Computed values

1. amorphous HfO2 film with TiN(001) top and bottom electrodes, O atom (bonded to 3 Hf at 2.07 to 2.18 Å; 4.1 Å into the amorphous HfO2 from the electrode's outer plane) in a stack: PBEsol ΔSCF on r2SCAN geometries (remark: atoms' shifts narrowly missed their lab check; one small model of the interface; the stack has a lower, rebuilt form; the oxide's binding energies are probably too high) BE(O 1s) from the Fermi level after calibration against a single measured line 531.14 eV
2. hydroxylated rutile SnO2(110), with 4.7 terminal OH and 4.7 bridging OH per nm²: r2SCAN ΔSCF on r2SCAN+rVV10 geometries (remark: its lab check passed, but had no case like this) EB(O 1s) (interior site ~7 Å deep, E_vac = 0, calibrated to one experimental line) 536.00 eV